DFT results

With r²SCAN, we obtain for an O atom (of a hydroxyl; neighbours Zn at 2.09 Å (which has 4 O), In at 2.18 Å (5 O), In at 2.23 Å (5 O); H at 1.027 Å; 1.03 Å from the defect) at interstitial H (charge +1; as a hydroxyl; nearest metals In at 2.4 Å, In at 2.6 Å, Zn at 2.8 Å, Zn at 2.8 Å and Ga at 2.8 Å) in a-InGaZnO4 model prepared by cooling at 270 K/ps (remark: not checked against measurements; a learned potential made the glass; without the cell's charged background, about 0.2 eV higher per unit of positive charge; with the core hole its sign may differ) an initial-state oxygen 1s core-electron binding energy minus its mean value in the film without defects of 0.95 eV and an initial-state oxygen 1s core-electron binding energy minus that of the same atom without the defect of 1.62 eV.